Within DFT-r2SCAN, CsKPt in Pnma, No. 62 is found to have a density of 5.70 g cm⁻³ and an atomization energy per atom of 2.50 eV/atom.

BaNi2Pb in P4mm, No. 99 was studied in DFT-r2SCAN, where its density equals 8.30 g cm⁻³, its ΔE vs. competing phases equals 233 meV/atom, its atomization energy per atom equals 3.70 eV/atom and its DOS at the Fermi level equals 0.60 per eV per atom.

Mn4Si3S in R3, No. 146 was studied in DFT-PBE, where its density equals 6.07 g cm⁻³, its ΔE vs. competing phases equals 145 meV/atom, its atomization energy per atom equals 4.39 eV/atom and its DOS at the Fermi level equals 0.63 per eV per atom.

Within rev-vdW-DF2, HgTaS3 in Cmcm, No. 63 is found to have a density of 7.78 g cm⁻³ and a DOS at the Fermi level of 0.387 per eV per atom.